## rutile TiO2 (P42/mnm), +1% uniaxial strain along [100]
GGA-PBE results
theoretical minimum direct energy gap: 1.869 eV
measured: unstrained TiO2 (rutile, P42/mnm): smallest direct gap = 3.2 eV